Simulation summary

| crystal | space group | system | theory | remark | result |
|---|---|---|---|---|---|
| ZrSiO4 | I41/amd | interstitial K, in the lowest form on its migration path | r²SCAN | not checked against measurements | minimum principal component of the elastic dipole tensor, charge state +1, Fermi level at the valence band maximum (positive for expansion) 7.8 eV; median eigenvalue of P_ij for q = +1 and E_F = E_v (positive = lattice expansion) 24.9 eV; P_1 in the +1 charge state for E_F = E_v (elastic dipole principal values ordered P_1 ≥ P_2 ≥ P_3, positive for dilatation of the crystal) 26.4 eV |
| H-free a-SiO_xC_y with 9 at.% C (cell composition Si₄₂C₁₀O₆₄) | - | reaction Si-C + HCl → Si-Cl + H-C of one molecule with one Si-C bond, at one 1.89 Å bond picked as typical, with the attacked Si bonded to 2 O and 2 C, and the leaving C to 4 Si at angles of 82°, 112° and 120° to the bond, with the molecule beside it, before it reacts | r2SCAN+rVV10 | the glass is a bond-switching model | Si–C distance (attacked atom to leaving atom) 1.89 Å; d(Si–Cl) between the attacked atom and the Cl from the molecule 6.08 Å; distance between the Cl of the molecule and the transferred H 1.29 Å; separation between the departing carbon and the hydrogen being transferred 5.50 Å |
| gaseous ReOBr | - | name: bromooxorhenium | binary-encounter-Bethe (BEB) theory on G0W0 levels//ωB97X-D3(BJ) | not checked against measurements | total electron ionization cross section at 10 eV 0.282 Å²; total electron ionization cross section at 12 eV 0.926 Å²; total electron ionization cross section at 15 eV 2.57 Å²; total electron ionization cross section at 20 eV 5.30 Å²; total electron ionization cross section at 30 eV 8.57 Å²; total electron ionization cross section at 50 eV 11.0 Å² |
| Q³ α-cristobalite SiO₂(101) surface (4.9 SiOH nm⁻²) | - | band of the O-H stretch of hydrogen-bonded OH bonded to Mo (one mode per cell) at the reacting site before the step O-MoCl3(OH)* + H2O → O-MoCl2(OH)2* + HCl (earlier: MoCl5 binds at O-H and loses Cl as HCl, then H2O replaces the grafted group's Cl with OH, releasing HCl), 1.6 nm² cell | r2SCAN+rVV10 | - | average interatomic distance in the bonds that stretch 1.001 Å; longitudinal interatomic force constant (Cartesian IFC) of the bond 32.3 eV/Å²; H···O hydrogen-bond length 1.63 Å |
| amorphous In-Ga-Zn-O (In:Ga:Zn = 2:1:3) | - | Zn atom (bonded to 4 O; to 3 O without the defect; 3.27 Å from the defect) at interstitial H (charge -1; as a hydroxyl; nearest metals Zn at 2.2 Å, In at 2.4 Å, In at 2.6 Å, Zn at 2.7 Å and Zn at 2.8 Å) | r²SCAN | not checked against measurements; a learned potential made the glass; it may ionize in a larger cell; metals trap two of the electrons, and in HSE06 such forms are almost never as stable as charge +1; without the cell's charged background, about 0.2 eV higher per unit of positive charge; with the core hole its sign may differ | Zn 1s XPS binding energy shift (initial-state approximation) referenced to the mean of all Zn sites in the defect-free film -0.02 eV; Zn 1s binding energy shift in the initial-state approximation, relative to the same atom without the defect -0.84 eV |
| otherwise H-terminated Ge(001)-(2×1) | - | reaction GeCl3* + H* → GeCl2* + HCl(g) (elimination from an adsorbed fragment; the group's Cl leaves with the other site's H) at neighbouring atoms of two dimers in one row (Ge-GeCl3 and Ge-H), 2.56 nm² cell | RPBE//r2SCAN+rVV10 | not checked against measurements | E_rxn to the isolated products, best site sampled 0.78 eV |
| o-phase Hf₀.₅Zr₀.₅O₂(100) on an amorphous SiO₂ layer | - | Zr atom (bonded to 6 O at 2.04 to 2.43 Å and 1 Zr at 3.28 Å; 2.0 Å from the defect's centre; 4.2 Å into the orthorhombic Hf0.5Zr0.5O2 from the interface) at an O vacancy (charge -2; 5.9 Å into the orthorhombic Hf0.5Zr0.5O2 from the interface) in a stack | PBEsol ΔSCF on HSE06 geometries | atoms' shifts narrowly missed their lab check; one small model of the interface; the alloy is an ordered stand-in | Zr 3d core-level shift vs. the average line in pristine orthorhombic Hf₀.₅Zr₀.₅O₂ -1.96 eV; initial-state effect on the Zr 3d core-level shift relative to the mean Zr 3d line of defect-free orthorhombic Hf₀.₅Zr₀.₅O₂ -1.05 eV; Zr 3d ΔBE, final-state part (ref. mean line inside defect-free o-Hf₀.₅Zr₀.₅O₂) -0.91 eV |
| MoSi₂ (molybdenum silicide) | I4/mmm | calcium impurity atoms dissolved, rich limits set by the pure elements or spontaneous vacancies, ignoring other compounds | PBEsol on r2SCAN geometries | the same calculation in r2SCAN missed its lab check; may not be converged with the cell's size; this route is in doubt | equilibrium E_a for Si-vacancy-assisted diffusion from the ground-state site, Mo-rich 2.01 eV; equilibrium activation energy for diffusion by the Si vacancy mechanism, relative to its most stable site (Si-rich limit) 3.99 eV |
| amorphous In-Ga-Zn-O (In:Ga:Zn = 1:2:1) | - | O atom (bonded to 1 In and 2 Ga; 3.16 Å from the defect) at interstitial H (charge -1; as a hydroxyl; nearest metals Zn at 2.5 Å, Zn at 2.5 Å, Ga at 2.6 Å, Ga at 2.6 Å and Ga at 2.9 Å) | r²SCAN | not checked against measurements; a learned potential made the glass; metals trap two of the electrons, and in HSE06 such forms are almost never as stable as charge +1; includes a lasting rearrangement of the glass; without the cell's charged background, about 0.2 eV higher per unit of positive charge; with the core hole its sign may differ | O 1s XPS binding energy shift (initial-state approximation) referenced to the mean of all O sites in the defect-free film 0.28 eV; O 1s binding energy shift in the initial-state approximation, relative to the same atom without the defect 0.13 eV |
| BN | F-43m | Fe replacing B, net spin 4 μB at charge +1 and 5 μB at charge 0, in a metastable form at charge +1 | r²SCAN | a lower electronic state was found; such values missed their lab check | structural relaxation energy of the q = +1 state from the atomic positions of the q = 0 state 0.37 eV; Huang–Rhys S of the final charge state +1 after a vertical transition at the geometry of charge state 0 3.7; effective mode energy in charge state +1, one-dimensional +1/0 configuration coordinate 80 meV; structural relaxation energy of the q = 0 state from the atomic positions of the q = +1 state 0.44 eV; Huang–Rhys S of the final charge state 0 after a vertical transition at the geometry of charge state +1 4.1; effective mode energy in charge state 0, one-dimensional +1/0 configuration coordinate 90 meV |
| O dangling bond (backed by two Hf) near the interface of amorphous HfO₂ on monolayer WS₂ | - | 1.2 Å into the amorphous HfO2 from interface 1, total charge 0, reaction: O-H + H′2 → O-H′ + HH′ | r2SCAN+rVV10 | one path at one site in one model; only H's modes are counted; not checked against measurements | change in forward barrier height due to zero-point energy, for hydrogen -0.046 eV; ZPE(TS) − ZPE(initial state), D isotope -0.032 eV; zero-point correction to the reverse barrier with hydrogen -0.046 eV; zero-point energy correction to the reverse barrier for deuterium -0.032 eV; ΔZPE of reaction for H 0.000 eV; ZPE(final state) − ZPE(initial state), D isotope 0.000 eV |
| TS3 for Sc-O bond rupture in the Sc₂O₃ model cluster ScF₂(H₂O)-OSc(OH)₂(H₂O) by H₂O₂ in water, with the O-O bond of H₂O₂ unbroken | - | 3 further explicit waters, etchant at 1 mol/L, a path on which the metal first binds the new group; at this point: H transfer | B3LYP-D4/C-PCM | - | scandium–oxygen separation along the bond to the leaving group 2.104 Å; imag. freq. (abs. value) 563 cm^-1 |
| cubic BAs | F-43m | migration of the S interstitial, path: the lowest for long-range travel, charge 0 | r²SCAN | an unconfirmed saddle; not checked against measurements | lowest principal value of the migration dipole tensor, P_saddle − ⟨P_ground⟩ with the ground state averaged over its orientations (positive when it dilates the lattice) -13.9 eV; ΔP_2 (ΔP_1 ≤ ΔP_2 ≤ ΔP_3), principal values of the saddle-point elastic dipole minus the orientation-averaged ground-state dipole, positive = expansive 4.5 eV; max. principal value of the migration dipole tensor, transition state minus orientational average of the ground state (> 0 for expansion) 16.7 eV |
| bilayer of H-MoSTe (S-Mo-Te from the bottom) with its upper layer shifted 5/6 of the cell's long diagonal from AbA AbA stacking | - | sites lettered from the bottom, anions in capitals, AbA BcB is at 1/3 | r2SCAN+rVV10 | not checked against measurements; rough, as the gap is nearly or fully closed | stacking energy relative to AbA BcB 55.05 meV per unit cell; vertical distance between the nearest atomic planes of adjacent layers 3.673 Å; electrostatic potential jump from the vacuum below to the vacuum above 2609.1 mV |
| anatase TiO₂ | - | Ni replacing Ti, net spin 0 μB at charge 0 and 1 μB at charge -1 | r²SCAN | the same atoms are lower as another defect; the host also self-traps holes; such barriers missed their lab check, and real ones can be far lower | hole capture barrier E_b (classical, CCD, initial charge state q = -1) 0.02 eV; E_b (Marcus), hole capture, q = -1 0.01 eV |
| HCOOH adsorbed on Mo(321) precovered with 7.2 Cl per nm² | - | 1.11 nm² cell | RPBE//rev-vdW-DF2 | the same calculation in rev-vdW-DF2 missed its lab check on clean surfaces; the layer rearranges into a higher form than its reference, and a lower one may exist | E_ad (negative = bound) 0.34 eV; ΔE_ads relative to the clean surface (positive = weaker adsorption) 1.41 eV |